Calculated properties

crystal	system	theory	remark	result
indium gallium oxide (amorphous, 1 In per 5 Ga)	O atom (bonded to 1 In and 2 Ga at 1.83 to 2.07 Å), sample 6, generated by quenching, no defect introduced	r²SCAN	such values missed their lab check; a learned potential made the glass	quadrupole coupling C_Q of ¹⁷O 4.57 MHz; field-gradient asymmetry η 0.35
amorphous In-Ga-Zn oxide (In:Ga:Zn = 3:1:1)	O atom (bonded to 2 In and 1 Zn; 2.44 Å from the defect) at interstitial H (charge -1; as a hydroxyl; nearest metals In at 2.4 Å, In at 2.7 Å, In at 2.7 Å, In at 3.0 Å and Ga at 3.2 Å)	r²SCAN	such values missed their lab check; a learned potential made the glass; the structure isn't a minimum in HSE06; it may ionize in a larger cell; metals trap two of the electrons, and in HSE06 such forms are almost never as stable as charge +1; the sign means little, as η is near 1	quadrupole coupling C_Q of ¹⁷O -5.07 MHz; field-gradient asymmetry η 0.92
indium gallium oxide (amorphous, 1 In per 1 Ga)	O atom (bonded to 3 In and 1 Ga at 1.88 to 2.36 Å) (the higher in coupling of 2 such), sample 7, generated by quenching, no defect introduced	HSE06 on r2SCAN geometries	such values missed their lab check; a learned potential made the glass	quadrupole coupling C_Q of ¹⁷O 4.04 MHz
amorphous phase of In-Ga-Zn-O with 1:1:4 cation stoichiometry	O atom (bonded to 1 Ga and 2 Zn; 2.89 Å from the defect) (the lower in coupling of 2 such) at interstitial H (charge -1; as H on metal; nearest metals Zn at 1.6 Å, Ga at 2.2 Å, Ga at 2.6 Å, Ga at 3.0 Å and Zn at 3.1 Å)	r²SCAN	such values missed their lab check; a learned potential made the glass; usually not the lowest form at this charge; includes a lasting rearrangement of the glass	quadrupole coupling C_Q of ¹⁷O 4.60 MHz; field-gradient asymmetry η 0.61
amorphous In-Zn oxide (In:Zn = 1:2)	O atom (bonded to 2 In and 1 Zn; 3.09 Å from the defect) at interstitial H (charge +1; as a hydroxyl; nearest metals Zn at 2.5 Å, Zn at 2.5 Å, Zn at 2.7 Å, Zn at 2.7 Å and In at 2.8 Å)	r²SCAN	such values missed their lab check; a learned potential made the glass	quadrupole coupling C_Q of ¹⁷O -2.43 MHz; field-gradient asymmetry η 0.72
indium zinc oxide (amorphous, 5 In per 1 Zn)	O atom (bonded to 3 In; 3.09 Å from the defect) at interstitial H (charge -1; as a hydroxyl; nearest metals Zn at 2.2 Å, In at 2.3 Å, In at 2.6 Å, In at 2.8 Å and In at 3.4 Å)	LAK on r2SCAN geometries	such values missed their lab check; a learned potential made the glass; it may ionize in a larger cell; metals trap two of the electrons, and in HSE06 such forms are almost never as stable as charge +1	quadrupole coupling C_Q of ¹⁷O 5.34 MHz
gallium zinc oxide (amorphous, 1 Ga per 2 Zn)	O atom (neighbours Zn at 1.94 Å (which has 3 O), Ga at 1.95 Å (4 O), Zn at 2.02 Å (4 O), Zn at 2.14 Å (5 O); 3.47 Å from the defect) at an O vacancy (charge +2; the missing O was bonded to 1 Ga and 3 Zn; nearest metals Zn at 2.3 Å, Zn at 2.4 Å, Zn at 2.7 Å, Ga at 3.0 Å and Ga at 3.5 Å)	r²SCAN	such values missed their lab check; a learned potential made the glass	quadrupole coupling C_Q of ¹⁷O 3.32 MHz; field-gradient asymmetry η 0.24
amorphous Ga2O3	O atom (bonded to 3 Ga; 3.40 Å from the defect) at an O vacancy (charge +2; the missing O was bonded to 3 Ga; nearest metals Ga at 1.6 Å, Ga at 2.0 Å, Ga at 2.1 Å, Ga at 3.6 Å and Ga at 3.6 Å)	HSE06 on r2SCAN geometries	such values missed their lab check; a learned potential made the glass; includes a lasting rearrangement of the glass	quadrupole coupling C_Q of ¹⁷O 4.77 MHz
indium zinc oxide (amorphous, 2 In per 1 Zn)	O atom (bonded to 3 In and 1 Zn; 3.65 Å from the defect) (the lower in coupling of 2 such) at interstitial H (charge -1; as a hydroxyl; nearest metals Zn at 2.5 Å, In at 2.5 Å, Zn at 2.5 Å, In at 2.9 Å and Zn at 3.1 Å)	HSE06 on r2SCAN geometries	such values missed their lab check; a learned potential made the glass; it may ionize in a larger cell; metals trap two of the electrons, and in HSE06 such forms are almost never as stable as charge +1	quadrupole coupling C_Q of ¹⁷O -2.54 MHz
amorphous phase of In-Ga-Zn-O with 3:2:1 cation stoichiometry	O atom (bonded to 2 Ga and 1 Zn; 3.80 Å from the defect) at interstitial H (charge -1; as H on metal; nearest metals In at 1.8 Å, In at 1.9 Å, In at 2.7 Å, In at 3.0 Å and Zn at 3.2 Å)	LAK on r2SCAN geometries	such values missed their lab check; a learned potential made the glass; usually not the lowest form at this charge	quadrupole coupling C_Q of ¹⁷O 5.16 MHz
amorphous In-Ga-Zn oxide (In:Ga:Zn = 5:1:6)	O atom (bonded to 3 In; to 4 In without the defect; 3.79 Å from the defect) at interstitial H (charge +1; as a hydroxyl; nearest metals In at 2.6 Å, In at 2.6 Å, Zn at 2.7 Å, Zn at 2.7 Å and In at 3.0 Å)	r²SCAN	such values missed their lab check; a learned potential made the glass	quadrupole coupling C_Q of ¹⁷O 4.25 MHz; field-gradient asymmetry η 0.67
indium gallium oxide (amorphous, 1 In per 2 Ga)	O atom (bonded to 2 In and 1 Ga at 1.76 to 2.15 Å), sample 4, generated by quenching, no defect introduced	HSE06 on r2SCAN geometries	such values missed their lab check; a learned potential made the glass	quadrupole coupling C_Q of ¹⁷O 5.13 MHz
gallium zinc oxide (amorphous, 5 Ga per 1 Zn)	O atom (bonded to 2 Ga and 1 Zn at 1.81 to 2.09 Å), sample 8, generated by quenching, no defect introduced	r²SCAN	such values missed their lab check; a learned potential made the glass	quadrupole coupling C_Q of ¹⁷O 5.23 MHz; field-gradient asymmetry η 0.51
gallium zinc oxide (amorphous, 1 Ga per 5 Zn)	O atom (bonded to 1 Ga and 3 Zn; 3.34 Å from the defect) at interstitial H (charge -1; as H on metal; nearest metals Zn at 1.7 Å, Zn at 1.8 Å, Zn at 2.9 Å, Zn at 3.0 Å and Ga at 3.1 Å)	LAK on r2SCAN geometries	such values missed their lab check; a learned potential made the glass; usually not the lowest form at this charge	quadrupole coupling C_Q of ¹⁷O -2.29 MHz
indium gallium oxide (amorphous, 2 In per 1 Ga)	O atom (bonded to 3 In and 1 Ga; 2.98 Å from the defect) at an O vacancy (charge 0; the missing O was bonded to 1 In and 2 Ga; nearest metals In at 1.8 Å, Ga at 1.8 Å, Ga at 2.7 Å, Ga at 3.0 Å and In at 3.6 Å)	LAK on r2SCAN geometries	such values missed their lab check; a learned potential made the glass; the structure isn't a minimum in HSE06; it may ionize in a larger cell; the sign means little, as η is near 1	quadrupole coupling C_Q of ¹⁷O -2.22 MHz
amorphous InGaZnO4 quenched at 270 K/ps	O atom (bonded to 3 In and 1 Zn; 2.56 Å from the defect) at an O vacancy with one H 3.6 Å away (charge -1; as H on metal; the missing O was bonded to 2 In and 1 Ga; the metals nearest to the vacant site are Zn at 1.5 Å, In at 1.9 Å, Zn at 2.1 Å, Zn at 2.6 Å and Ga at 3.0 Å)	HSE06 on r2SCAN geometries	such values missed their lab check; a learned potential made the glass; metals trap two of the electrons, and in HSE06 such forms are almost never as stable as charge +1; includes a lasting rearrangement of the glass	quadrupole coupling C_Q of ¹⁷O 1.49 MHz
amorphous phase of In-Ga-Zn-O with 1:4:1 cation stoichiometry	O atom (bonded to 1 In, 1 Ga and 1 Zn; 3.20 Å from the defect) at an O vacancy (charge +2; the missing O was bonded to 2 Ga and 1 Zn; nearest metals Zn at 2.0 Å, Ga at 2.3 Å, Ga at 2.6 Å, In at 3.0 Å and Ga at 3.7 Å)	LAK on r2SCAN geometries	such values missed their lab check; a learned potential made the glass; includes a lasting rearrangement of the glass	quadrupole coupling C_Q of ¹⁷O 5.15 MHz
amorphous In-Ga-Zn oxide (In:Ga:Zn = 2:1:2)	O atom (bonded to 2 In and 1 Ga; 3.29 Å from the defect) at interstitial H (charge +1; as a hydroxyl; nearest metals In at 2.6 Å, In at 2.7 Å, Ga at 2.7 Å, In at 2.8 Å and In at 3.0 Å)	LAK on r2SCAN geometries	such values missed their lab check; a learned potential made the glass	quadrupole coupling C_Q of ¹⁷O 3.92 MHz
amorphous phase of In-Ga-Zn-O with 2:3:1 cation stoichiometry	O atom (bonded to 1 In and 2 Ga; 2.88 Å from the defect) at an O vacancy (charge +2; the missing O was bonded to 1 In, 1 Ga and 1 Zn; nearest metals Zn at 1.7 Å, Ga at 1.9 Å, In at 2.3 Å, Ga at 3.5 Å and Ga at 3.8 Å)	r²SCAN	such values missed their lab check; a learned potential made the glass	quadrupole coupling C_Q of ¹⁷O 5.11 MHz; field-gradient asymmetry η 0.66
indium zinc oxide (amorphous, 1 In per 3 Zn)	O atom (bonded to 1 In and 3 Zn; 3.67 Å from the defect) at an O vacancy (charge +2; the missing O was bonded to 1 In and 3 Zn; nearest metals Zn at 2.3 Å, In at 2.3 Å, Zn at 2.6 Å, Zn at 2.7 Å and Zn at 2.7 Å)	LAK on r2SCAN geometries	such values missed their lab check; a learned potential made the glass	quadrupole coupling C_Q of ¹⁷O 3.81 MHz
amorphous phase of In-Ga-Zn-O with 5:1:3 cation stoichiometry	O atom (bonded to 1 Ga and 2 Zn; to 1 Ga and 3 Zn without the defect; 3.13 Å from the defect) at interstitial H (charge -1; as H on metal; nearest metals In at 1.8 Å, In at 1.9 Å, Zn at 2.8 Å, Ga at 2.9 Å and Zn at 3.2 Å)	HSE06 on r2SCAN geometries	such values missed their lab check; a learned potential made the glass; usually not the lowest form at this charge	quadrupole coupling C_Q of ¹⁷O 4.31 MHz
amorphous In-Ga-Zn oxide (In:Ga:Zn = 2:1:3)	O atom (bonded to 2 In, 1 Ga and 1 Zn; 3.84 Å from the defect) at interstitial H (charge +1; as a hydroxyl; nearest metals Zn at 2.4 Å, Ga at 2.4 Å, In at 2.4 Å, Zn at 2.6 Å and In at 2.7 Å)	r²SCAN	such values missed their lab check; a learned potential made the glass; includes a lasting rearrangement of the glass	quadrupole coupling C_Q of ¹⁷O 2.53 MHz; field-gradient asymmetry η 0.61
indium gallium oxide (amorphous, 3 In per 1 Ga)	O atom (bonded to 3 In and 1 Ga; 2.70 Å from the defect) at an O vacancy holding one H (charge -1; as H on metal; the missing O was bonded to 3 In and 1 Ga; nearest metals Ga at 1.7 Å, In at 1.9 Å, In at 2.4 Å, In at 2.5 Å and In at 3.6 Å)	HSE06 on r2SCAN geometries	such values missed their lab check; a learned potential made the glass; it may ionize in a larger cell; metals trap two of the electrons, and in HSE06 such forms are almost never as stable as charge +1	quadrupole coupling C_Q of ¹⁷O -2.69 MHz
amorphous In-Ga-Zn oxide (In:Ga:Zn = 10:1:1)	O atom (bonded to 4 In; 3.80 Å from the defect) at two interstitial H from a split H2 (charge 0; as one H on metal and a hydroxyl; the metals nearest to either H are In at 1.9 Å, In at 2.0 Å, In at 2.5 Å, In at 2.6 Å and In at 2.7 Å)	r²SCAN	such values missed their lab check; a learned potential made the glass	quadrupole coupling C_Q of ¹⁷O -2.03 MHz; field-gradient asymmetry η 0.30